DFT results

compound & system & functional & remark & shortest interfacial O–Ru bond, adsorbate O to surface Ru [Å] & longest O–C bond in the adsorbed species [Å] & intra-adsorbate C–H bond length [Å] & intra-adsorbate O–H bond length [Å] \\
\hline
HCOOH on Ru(10$\bar{1}$5) with 8.9 preadsorbed O atoms per nm² & 1.35 nm² cell & rev-vdW-DF2 & the search may have missed a lower arrangement of the layer & 2.19 & 1.30 & 1.10 & 1.02 \\